We ran TASK on the La2PdCuGe2 (11-20) surface [No. 187] (8.6 Å film) and found that its calculated electronic band gap is 0.00 eV. When ScMn6Sn6 [No. 191] is calculated with DFT-PBEsol (remark: doubtful: the average over energy may be far from the value at the Fermi level itself, and can even change the other way), the density of states within about 0.4 eV of the Fermi energy is 0.583 states/eV per atom and the spin polarization near the Fermi level is -7.96 %.